We ran ωB97M-V//PBE0-D3(BJ) on the gas-phase reaction Zr(N(CH3)2)4 → Zr(N(CH3)2)3 + N(CH3)2 (remark: not checked against measurements) and found that its heat of reaction, ΔH, at 298 K is 367.7 kJ mol⁻¹.
When the gas-phase reaction AsI3 + H2O → AsI2(OH) + HI is calculated with PBE0-D3(BJ) (remark: not checked against measurements), the ΔrH(298 K) is 56.3 kJ mol⁻¹ and the ΔS(298 K, 1 bar) for the reaction is 9 J/(mol K).
When the gas-phase reaction WBr4 → WBr3 + Br is calculated with r2SCAN-D4//PBE0-D3(BJ) (remark: not checked against measurements), the heat of reaction, ΔH, at 298 K is 330.3 kJ mol⁻¹.
When the gas-phase reaction ZnMeEt → ZnHMe + C2H4 is calculated with PBE0-D3(BJ) (remark: not checked against measurements), the ΔrH(298 K) is 114.9 kJ mol⁻¹ and the ΔS(298 K, 1 bar) for the reaction is 124 J/(mol K).
When the gas-phase reaction InH2(NMe2) → InH3 + MeN=CH2 is calculated with ωB97M-V//PBE0-D3(BJ) (remark: not checked against measurements), the ΔrH(298 K) is 108.9 kJ mol⁻¹, the Gibbs energy change on reaction at 298 K and 1 bar is 64 kJ mol⁻¹, the Gibbs energy change on reaction at 500 K and 1 bar is 34 kJ mol⁻¹ and the Gibbs energy change on reaction at 700 K and 1 bar is 4 kJ mol⁻¹.
We ran ωB97M-V//PBE0-D3(BJ) on the gas-phase reaction Be(NEt2)2 → Be(NHEt)(NEt2) + C2H4 (remark: not checked against measurements) and found that its ΔrH(298 K) is 76.1 kJ mol⁻¹, its Gibbs energy change on reaction at 298 K and 1 bar is 29 kJ mol⁻¹, its Gibbs energy change on reaction at 500 K and 1 bar is -5 kJ mol⁻¹ and its Gibbs energy change on reaction at 700 K and 1 bar is -39 kJ mol⁻¹.
We ran ωB97M(2)//PBE0-D3(BJ) on the gas-phase reaction Al(dmap)3 + H2O → Al(OH)(dmap)2 + Hdmap (dmap: 1-dimethylamino-2-propoxo) (remark: not checked against measurements) and found that its ΔrH(298 K) is -5.3 kJ mol⁻¹.
When the gas-phase reaction Ir(C5Me5)(chd) + H2 → IrH(chd) + C5Me5H (chd: 1,3-cyclohexadiene) is calculated with ωB97M-V//PBE0-D3(BJ) (remark: not checked against measurements), the ΔrH(298 K) is 264.1 kJ mol⁻¹, the Gibbs energy change on reaction at 298 K and 1 bar is 238 kJ mol⁻¹, the Gibbs energy change on reaction at 500 K and 1 bar is 220 kJ mol⁻¹ and the Gibbs energy change on reaction at 700 K and 1 bar is 203 kJ mol⁻¹.
We ran ωB97M-V//ωB97X-D3(BJ) on the gas-phase reaction H2O + cyclo[NHSiH2NHSiH2] → NH2SiH2NHSiH2OH (second reactant: a molecular model of a silazane ring of two Si; surface modeled: silicon nitride) (remark: not checked against measurements; a structure keeps a stray imaginary mode) and found that its reaction enthalpy ΔHr (298 K) is -133.6 kJ mol⁻¹, its reaction Gibbs energy ΔrG at 100 °C and 1 bar is -86.3 kJ mol⁻¹, its reaction Gibbs energy ΔrG at 200 °C and 1 bar is -73.2 kJ mol⁻¹, its reaction Gibbs energy ΔrG at 300 °C and 1 bar is -60.2 kJ mol⁻¹ and its reaction Gibbs energy ΔrG at 400 °C and 1 bar is -47.2 kJ mol⁻¹.
We ran RPBE//PBE0-D3(BJ) on the gas-phase reaction AlBrCl2 → AlBrCl + Cl (remark: not checked against measurements) and found that its heat of reaction, ΔH, at 298 K is 435.8 kJ mol⁻¹.
We ran ωB97M-V//ωB97X-D3(BJ) on gas-phase silyl group transfer between RuCl4 and Si2H6 producing Ru(SiH3)Cl3 and SiH3Cl (remark: not checked against measurements; a ground state's spin is unsure; a species has a lower, rearranged form) and found that its reaction enthalpy ΔHr (298 K) is -141.6 kJ mol⁻¹, its reaction Gibbs energy ΔrG at 100 °C and 1 bar is -150.7 kJ mol⁻¹, its reaction Gibbs energy ΔrG at 200 °C and 1 bar is -153.1 kJ mol⁻¹, its reaction Gibbs energy ΔrG at 300 °C and 1 bar is -155.5 kJ mol⁻¹ and its reaction Gibbs energy ΔrG at 400 °C and 1 bar is -157.8 kJ mol⁻¹.
When the gas-phase reaction Si(vinyl)F3 → SiHF3 + C2H2 is calculated with ωB97M-V//PBE0-D3(BJ) (remark: not checked against measurements), the ΔrH(298 K) is 190.4 kJ mol⁻¹, the Gibbs energy change on reaction at 298 K and 1 bar is 150 kJ mol⁻¹, the Gibbs energy change on reaction at 500 K and 1 bar is 121 kJ mol⁻¹ and the Gibbs energy change on reaction at 700 K and 1 bar is 93 kJ mol⁻¹.
When the gas-phase reaction Ga(NEtMe)3 + H2O → Ga(NEtMe)2(OH) + HNEtMe is calculated with ωB97M-V//PBE0-D3(BJ) (remark: not checked against measurements), the ΔrH(298 K) is -27.4 kJ mol⁻¹, the Gibbs energy change on reaction at 298 K and 1 bar is -40 kJ mol⁻¹, the Gibbs energy change on reaction at 500 K and 1 bar is -50 kJ mol⁻¹ and the Gibbs energy change on reaction at 700 K and 1 bar is -59 kJ mol⁻¹.
When the gas-phase abstraction SiH2I2 + CH3 → SiHI2 + CH4 is calculated with ωB97M-V//ωB97X-D3(BJ), the reaction enthalpy ΔHr (298 K) is -72.0 kJ mol⁻¹, the reaction Gibbs energy ΔrG at 100 °C and 1 bar is -71.9 kJ mol⁻¹, the reaction Gibbs energy ΔrG at 200 °C and 1 bar is -71.5 kJ mol⁻¹, the reaction Gibbs energy ΔrG at 300 °C and 1 bar is -70.9 kJ mol⁻¹ and the reaction Gibbs energy ΔrG at 400 °C and 1 bar is -70.2 kJ mol⁻¹.
When the gas-phase reaction SeEt2 + H2O → SeEt(OH) + C2H6 is calculated with r2SCAN-D4//PBE0-D3(BJ) (remark: not checked against measurements), the ΔrH(298 K) is 53.9 kJ mol⁻¹.
When the gas-phase reaction MoO2(acac)2 → MoO2(acac) + acac (acac: acetylacetonate) is calculated with CCSD(T)//PBE0-D3(BJ) (remark: not checked against measurements), the heat of reaction, ΔH, at 298 K is 319.5 kJ mol⁻¹.
We ran CCSD(T)//PBE0-D3(BJ) on the gas-phase reaction ZnHF → Zn + HF (remark: not checked against measurements) and found that its ΔrH(298 K) is 64.9 kJ mol⁻¹.
We ran PBE0-D3(BJ) on the gas-phase reaction SiH3(NEt2) + HF → SiH3F + HNEt2 (remark: not checked against measurements) and found that its ΔrH(298 K) is -77.1 kJ mol⁻¹ and its ΔS(298 K, 1 bar) for the reaction is 9 J/(mol K).
When the gas-phase reaction Ga(OtBu)3 + NH3 → Ga(NH2)(OtBu)2 + tBuOH is calculated with ωB97M-V//PBE0-D3(BJ) (remark: not checked against measurements), the ΔrH(298 K) is 26.8 kJ mol⁻¹, the Gibbs energy change on reaction at 298 K and 1 bar is 10 kJ mol⁻¹, the Gibbs energy change on reaction at 500 K and 1 bar is -4 kJ mol⁻¹ and the Gibbs energy change on reaction at 700 K and 1 bar is -19 kJ mol⁻¹.
When the gas-phase protolysis WF6 + H2O2 → W(OOH)F5 + HF is calculated with r2SCAN-D4//ωB97X-D3(BJ) (remark: the same calculation in ωB97M-V missed its lab check on transition metals' reaction enthalpies), the reaction enthalpy ΔHr (298 K) is 15.9 kJ mol⁻¹.
We ran ωB97M(2)//PBE0-D3(BJ) on the gas-phase reaction Zn(NHtBu)2 → Zn(NH2)(NHtBu) + Me2C=CH2 (remark: not checked against measurements) and found that its ΔrH(298 K) is 66.8 kJ mol⁻¹.
When the gas-phase reaction Zn(C2H5)(dmap) → ZnH(C2H5) + CH3N(CH3)CH2C(CH3)O (dmap: 1-dimethylamino-2-propoxide) is calculated with optB88-vdW//PBE0-D3(BJ) (remark: not checked against measurements), the heat of reaction, ΔH, at 298 K is 135.3 kJ mol⁻¹.
We ran r2SCAN-D4//ωB97X-D3(BJ) on the gas-phase silylation Ta((CH3)3CN)(N(CH3)2)3 + SiH4 → Ta((CH3)3CN)(N(CH3)2)2(SiH3) + HN(CH3)2 (remark: not checked against measurements) and found that its reaction enthalpy ΔHr (298 K) is 78.3 kJ mol⁻¹.
When the gas-phase reaction Mo(NMe2)4 + H2O → Mo(NMe2)3(OH) + HNMe2 is calculated with PBE0-D3(BJ) (remark: not checked against measurements), the ΔrH(298 K) is -0.6 kJ mol⁻¹ and the ΔS(298 K, 1 bar) for the reaction is 41 J/(mol K).